- cubic RbKO [F-43m, cubic]: LDA ΔEf -1.23 eV per atom
- rhombohedral Al8PAs6Sb [R3m, rhombohedral]: r2SCAN ΔEf -0.58 eV per atom
- tetragonal ThCl4 [I4_1/amd, tetragonal]: PBEsol ΔEf -2.24 eV per atom [measured: formation enthalpy = -1186.2 kJ/mol (298 K)]
- hexagonal TaAuAl [P6_3/mmc, hexagonal]: r2SCAN+rVV10 (remark: doubtful: it includes the strain energy of another functional's geometry) ΔEf -0.22 eV per atom
- hexagonal CuCNTe [P6_3mc, hexagonal]: r2SCAN ΔEf 0.30 eV per atom
- HfTiHg [P4/nmm]: PBEsol ΔEf -0.06 eV per atom
- MgZn2O3 [Immm]: PBEsol ΔEf -1.58 eV per atom
- trigonal Ni2AgGa2 [P-3m1, trigonal]: LAK (remark: doubtful: it includes the strain energy of another functional's geometry) ΔEf -0.02 eV per atom
- monoclinic La2LuAlO6 [P2_1/c, monoclinic]: optB86b-vdW (remark: doubtful: it includes the strain energy of another functional's geometry) ΔEf -3.63 eV per atom
- orthorhombic Pb7ZnTe8 [Pmmm, orthorhombic]: r2SCAN ΔEf -0.45 eV per atom
- cubic Sc2Zr2O7 [Fd-3m, cubic]: HSE06 ΔEf -3.42 eV per atom
- monoclinic InGaAl2P4 [Cm, monoclinic]: HSE06 ΔEf -0.57 eV per atom
- orthorhombic HfTaNbAl9 [Fmm2, orthorhombic]: r2SCAN ΔEf -0.42 eV per atom
- tetragonal Ga4Pb [I4/m, tetragonal]: PET-OMat-S (machine-learned potential) ΔEf 0.05 eV per atom
- tetragonal Na2CdGeS4 [I-4, tetragonal]: AM05 ΔEf -0.76 eV per atom
- rhombohedral Cd3BeS2Se2 [R3m, rhombohedral]: PBEsol ΔEf -0.62 eV per atom